DFT results

compound & symmetry & case & functional & remark & result \\
\hline
La2Ti3MnB4 & C222 & - & r²SCAN & - & density of states within about 0.4 eV of the Fermi level 0.784 states/eV per atom \\
RhCaGeSi2 & I4mm & - & LAK & - & density of states within about 0.4 eV of the Fermi level 0.350 states/eV per atom \\
CuMn4GaSe8 & I-4m2 & - & optB86b-vdW & - & density of states within about 0.4 eV of the Fermi level 0.537 states/eV per atom; spin polarisation near the Fermi level 32.95 %; largest spin moment on one atom 3.698 μB \\
In7Y & Fm-3m & - & HISS & - & density of states within about 0.4 eV of the Fermi level 0.407 states/eV per atom \\
BaCu2Ga5 & C2/m & - & r²SCAN & - & density of states within about 0.4 eV of the Fermi level 0.293 states/eV per atom \\
full-Heusler AlCo2Mn & - & Cd-for-Al substitution (Cd_Al), on 1 of 8 sublattice sites & LDA & - & density of states within about 0.4 eV of the Fermi level 0.932 states/eV per atom; spin polarisation near the Fermi level 57.71 %; net spin moment of the cell 31.39 μB; largest spin moment on one atom 2.621 μB \\
V5MnSi2 & P-4m2 & Ni substituting for Si, 1 in 8 & HSE06 & - & density of states within about 0.4 eV of the Fermi level 0.553 states/eV per atom \\
ordered Hf0.5Ti0.5Se1.75Te0.25 & Pm & - & SCAN+rVV10 & - & density of states within about 0.4 eV of the Fermi level 0.275 states/eV per atom \\
Ni4IrTa & F-43m & - & PBEsol & - & density of states within about 0.4 eV of the Fermi level 1.091 states/eV per atom; highest zone-centre vibration of the computed cell 442.7 cm⁻¹ \\
NbTaSi3C5 & P3m1 & neutral Ta interstitial (Ta_i), periodic cell with 40 atoms & r²SCAN & - & density of states within about 0.4 eV of the Fermi level 0.294 states/eV per atom \\
TaTi2Nb3Pt2 & C2 & - & vdW-DF-C09 & - & density of states within about 0.4 eV of the Fermi level 0.794 states/eV per atom \\
RuCaBa2O6 & I4/m & - & HSE06 & not the ground state & density of states within about 0.4 eV of the Fermi level 0.062 states/eV per atom; spin polarisation near the Fermi level 84.33 %; largest spin moment on one atom 1.163 μB \\